Formula; Case; Theory; Remark; Change in the electron barrier on polarization switching (pointing away from the electrode minus toward it) [eV]
W/o-Hf0.5Zr0.5O2/W stack in short circuit ((001)-oriented Pca2_1 film, (110)-oriented metal); 8 cation planes thick, ordered alloy, bcc W strained to fit the film, abrupt single-domain model, polarization counted from cubic fluorite, with 1/2 F added for each outermost cation at its top interface, at the bottom electrode; LDA on r2SCAN+rVV10 geometries; "the same calculation in r2SCAN+rVV10 missed its lab check; includes any change in the interface's bonding"; -0.39